According to PBEsol, the (100) surface of YCo2Ge2 (space group I4/mmm) (7.8 Å film) has a D(E) averaged from about 0.2 eV below to about 0.2 eV above E_F of 0.853 states/eV per atom.

According to OFR2, tetragonal As1 Pd4 (space group P-421c) has a D(E) averaged from about 0.2 eV below to about 0.2 eV above E_F of 0.589 states/eV per atom.

At the r2SCAN+rVV10 level, the tetragonal Al3 Pd1 Sr1 (100) surface (space group I4mm) (thickness t = 10.8 Å) (remark: doubtful) shows a D(E) averaged from about 0.2 eV below to about 0.2 eV above E_F of 0.512 states/eV per atom.

At the HISS level, a (11-20)-oriented film of B1 Ir1 (roughly 14 Å in thickness, outermost Ir sites occupied by Ru) shows a D(E) averaged from about 0.2 eV below to about 0.2 eV above E_F of 0.240 states/eV per atom.